* Mn₉Fe₂N₈ (C2/m, no. 12): DFT-HSE06 computed E_gap 0.0 eV
* NiPd₃As₈ (R3̄, no. 148): DFT-r2SCAN computed E_gap 0.0 eV